DFT results

[PBEsol] CoNiSi₄ (space group C2/m): ΔH_f = -0.55 eV atom⁻¹